Calculated properties

Within r2SCAN on r2SCAN+rVV10 geometries, a surface Mo atom (bonded to O and 10 Mo, and to N of the adsorbate; 1.1 Å below the adsorbate-free surface's top heavy atom; one of 2 alike) beside intact adsorbed NH2 on (110) surface of molybdenum with a 2×1 superstructure of oxygen in threefold hollows at half-monolayer coverage (areal coverage of 0.89 per square nanometer) is found to have a Bader charge on Mo in the ground state of 0.60 e and a Q_Bader of Mo (final state, incl. core-hole charge) of 0.14 e.